When the N_O–N_O pair in monoclinic zirconia (space group P21/c, monoclinic) (charge +1, spin 1/2, on the O site with 3 Zr at a mean 2.09 Å and the O site with 3 Zr at a mean 2.09 Å, about C1 symmetry, nucleus: Zr with 6 O at 2.04 to 2.30 Å and 1 N at 2.22 Å, 3.07 Å from the atom with the most spin) is calculated with DD-PBE0 on HSE06 geometries, the ⁹¹Zr nuclear quadrupole coupling constant (NQCC) is -25.8 MHz and the N↑ − N↓ in the atom's Voronoi cell is 0.044 electrons.